When the point defect Va(Ru)^{0} in RuNb3 [P4/mmm] (supercell size: 32 atoms) is calculated with MS-PBEl, the D(E) averaged from about 0.4 eV below to about 0.4 eV above E_F is 0.690 states/eV per atom.
When IrCrTi2 [P4/mmm] is calculated with WC, the D(E) averaged from about 0.4 eV below to about 0.4 eV above E_F is 0.763 states/eV per atom.
We ran hybrid DFT (HSE06) on the (11-20) surface of CdS [R3m] (6.2 Å film) and found that its EA is 3.7 eV. Measurements on CdS (P63mc) find an electron affinity of 4.5 eV (approximate value).
We ran DFT-PBEsol on a (110) slab of NiCrN2 [I-42d] (9.1-Å-thick slab) and found that its work function φ is 5.2 eV.
We ran DFT (r2SCAN) on Sb substituting for Ta in LaTaO4 [Cmc21] (1 in 4) and found that its substitutional energy is 5.6 eV.
We ran DFT-PBEsol on Ga12Mg [Im-3] and found that its D(E) averaged from about 0.4 eV below to about 0.4 eV above E_F is 0.383 states/eV per atom.
When α-lead monoxide is calculated with SCAN, the computed width of the largest electronic gap close to E_F is 1.342 eV and the computed HOMO-LUMO gap is 1.342 eV. When it is measured, the band gap is 1.9 eV (litharge (α, tetragonal)).
When the point defect Pt(Co)^{0} in PtCo4Fe3 [I4/mmm] (32-atom supercell, referenced to the pure elements) is calculated with PET-OMat-S (machine-learned potential), the formation energy E_f is 0.0 eV.
We ran GW (G0W0 from HSE06) on Hf3Al2Sr3O12 [R3] and found that its computed width of the largest electronic gap close to E_F is 6.263 eV and its computed HOMO-LUMO gap is 6.263 eV.
When In2Ni9La [P4/mbm] is calculated with DFT-PBEsol, the net magnetic moment μ is 0.1 μ_B/atom.
We ran r2SCAN+rVV10 on Mn substituting for Nb in Nb [Im-3m] (1 in 54) and found that its D(E) averaged from about 0.4 eV below to about 0.4 eV above E_F is 1.303 states/eV per atom.
When Zr3SnO8 [P-43m] is calculated with AM05, the V/N is 11 Å^3/atom.
We ran DFT-PBEsol on Cd5ZnTe6 [Pm] and found that its computed width of the largest electronic gap close to E_F is 0.676 eV and its computed HOMO-LUMO gap is 0.676 eV.
When a film with its surfaces parallel to the (110) planes of ScLa2 (approx. thickness 10 Å, Ce instead of the outermost La) is calculated with DFT-PBEsol, the D(E) averaged from about 0.2 eV below to about 0.2 eV above E_F is 3.465 states/eV per atom, the spin polarisation near the Fermi level is 38.58 % and the maximum site-projected spin moment is 0.726 Bohr magnetons.
When the point defect Ir(Nb) in fergusonite lanthanum niobate (1/4 substitution) is calculated with TASK, the net spin magnetization integrated over the cell is 2.002 Bohr magnetons and the maximum site-projected spin moment is 1.188 Bohr magnetons.
We ran HSEsol on a (110) slab of Ni5Ge [Cmme] (4.0-Å-thick slab) (remark: doubtful: it includes the strain energy of another functional's geometry) and found that its surface formation energy is 1.7 J/m2.
When GaAlRh4FeAg [I-4m2] is calculated with PET-OMat-S (machine-learned potential), the Voigt–Reuss–Hill shear modulus is 65.00 GPa, the Hill-averaged Young's modulus is 174.3 GPa, the max. Γ phonon freq. (computed cell) is 316.0 cm-1, the formation energy referenced to the P4/mmm phases of AgFeRh4Al2 and AgFeRh4Ga2 is -0.716 meV atom⁻¹, the Poisson's ratio (Voigt–Reuss–Hill average) is 0.341 and the v_L (polycrystal) is 5.240 km s⁻¹.
We ran hybrid DFT (HSE06) on a (10-10) slab of TiSc2B6 [P6/mmm] (13.9-Å-thick slab) and found that its computed band-gap energy is 0.0 eV.
When a (010) slab of Al3Au2IrZrHf2 [Amm2] (5.8-Å-thick slab) is calculated with DFT (r2SCAN), the mean nearest-neighbour distance is 2.577 angstrom, the separation of the film's two opposite outermost atomic planes is 4.437 angstrom and the minimum nearest-neighbour distance is 2.513 angstrom.
When Cu2Pd3Ni3Pt4 [I4/mmm] is calculated with DFT (r2SCAN), the D(E) averaged from about 0.4 eV below to about 0.4 eV above E_F is 1.045 states/eV per atom, the spin polarisation near the Fermi level is -46.27 % and the maximum site-projected spin moment is 1.039 Bohr magnetons.
When WMoSn [I4/mmm] is calculated with DFT (LDA), the D(E) averaged from about 0.4 eV below to about 0.4 eV above E_F is 0.409 states/eV per atom.
We ran DFT-PBEsol on V substituting for Hf in Ba2HfO4 [I4/mmm] (1 in 5) (remark: doubtful) and found that its net spin magnetization integrated over the cell is 0.999 Bohr magnetons.
We ran HISS on Ti4HfS4Se6 [P3m1] and found that its D(E) averaged from about 0.4 eV below to about 0.4 eV above E_F is 0.084 states/eV per atom.
We ran HISS on the (11-20) surface of GdCuO2 [R-3m] (3.6 Å film) and found that its EA is 1.6 eV.
We ran SOGGA on a (001) slab of SrRbCl3 [Pnma] (7.6-Å-thick slab) and found that its ionization potential (IP) is 6.6 eV.
When BiSc4TeS2 [Pmmm] is calculated with DFT (r2SCAN), the D(E) averaged from about 0.4 eV below to about 0.4 eV above E_F is 0.612 states/eV per atom.
We ran r2SCAN+rVV10 on a (110) slab of PdMoTiHf [P4mm] (6.8-Å-thick slab) (remark: doubtful: it includes the strain energy of another functional's geometry) and found that its surface formation energy is 2.4 J/m2.
When a (110) slab of AlZn4Ti5 [P4/mmm] (7.9-Å-thick slab) is calculated with DFT-PBEsol, the work function φ is 4.0 eV.
We ran r2SCAN+SOC on a (11-20) slab of Cu2BaSi [P63/mmc] (10.3-Å-thick slab) (remark: doubtful: it includes the strain energy of another functional's geometry) and found that its surface formation energy is 0.8 J/m2.
We ran DFT (r2SCAN) on a (100) slab of MnLi2TeO6 [C2] (9.5-Å-thick slab) and found that its net magnetic moment μ is 0.3 μ_B/atom.
We ran DFT (r2SCAN) on BiGaPd2Ti2 [I-42d] and found that its unit-cell edge length a is 6.145 angstrom, its cell parameter along the c axis is 12.20 angstrom, its calculated density is 8.464 g cm⁻³, its mean nearest-neighbour distance is 2.578 angstrom and its minimum nearest-neighbour distance is 2.539 angstrom.
When Cd substituting for Mg (site 1 of 2) in SrMg2Rh [R3m] (1 in 16) is calculated with r2SCAN+SOC, the substitutional energy is -0.3 eV.